| Crystal | Case | Theory | Remark | Migration energy of the Au–vacancy pair on Rh sites along [-101] [eV] | Migration energy of the Au–vacancy pair on Rh sites along [1-21] [eV] |
|---|---|---|---|---|---|
| Au diffusion along the coincidence interface of Rh(111) with Al-terminated α-Al2O3(0001) | lattices matched 3:1 by surface cells, in-plane rotation 30°, Al2O3 lattice strained to fit by -2.2% and -2.2% | r²SCAN | this method missed its lab check; an idealized interface; the cell's two interfaces act on each other across the thin layer | 1.70 | 1.70 |